First-principles data

Q: What does GGA-PBE give for monoclinic ZrMgY2O6 (P2_1/c)?
A: The mean distance from the Mg site to its 4 nearest neighbours is 2.067 Å.

Q: What does GGA-PBEsol give for monoclinic Hg3MgTe4 (Cm)?
A: The mean distance from the Mg site to its 4 nearest neighbours is 2.796 Å.

Task: estimate the r²SCAN result for monoclinic Hg2Mg4SeSTe4 (C2).
Answer: mean distance from the Mg site to its 4 nearest neighbours 2.723 Å

Q: What does GGA-PBEsol give for monoclinic Mg5S3Se2 (Cm)?
A: The mean distance from the Mg site to its 4 nearest neighbours is 2.497 Å.

Q: What does rVV10 give for monoclinic Mg3GeO4 (Cm)?
A: The mean distance from the Mg site to its 4 nearest neighbours is 2.116 Å.

Task: estimate the GGA-PBEsol result for monoclinic ZrSc2MgO6 (P2_1/c).
Answer: mean distance from the Mg site to its 4 nearest neighbours 2.009 Å

Q: What does GGA-PBEsol give for monoclinic Mg4Se3Te (Cm)?
A: The mean distance from the Mg site to its 4 nearest neighbours is 2.627 Å.

Task: estimate the r²SCAN result for monoclinic Zn3Mg5S4Se4 (Cm).
Answer: mean distance from the Mg site to its 4 nearest neighbours 2.490 Å

Q: What does GGA-PBEsol give for CoMg3O4 (Pm)?
A: The mean distance from the Mg site to its 4 nearest neighbours is 1.973 Å.

Q: What does GGA-PBE give for monoclinic MgCdSSe (Cm)?
A: The mean distance from the Mg site to its 4 nearest neighbours is 2.550 Å.

Q: What does GGA-PBEsol give for monoclinic Mg3Cd3S5Se (Cm)?
A: The mean distance from the Mg site to its 4 nearest neighbours is 2.480 Å.

Q: What does GGA-PBEsol give for Mg6SeTe5 (Cm)?
A: The mean distance from the Mg site to its 4 nearest neighbours is 2.753 Å.

Q: What does r²SCAN give for monoclinic Mg5S4Se (Cm)?
A: The mean distance from the Mg site to its 4 nearest neighbours is 2.473 Å.